Calculated properties

| Formula | Symmetry | Theory | Mean net atomic charge of Fe from Bader analysis [e] | Mean net atomic charge of Pt from Bader analysis [e] | Mean net atomic charge of Cu from Bader analysis [e] |
|---|---|---|---|---|---|
| Fe2PtCu | P4/mmm | r2SCAN | 0.52 | -1.07 | 0.03 |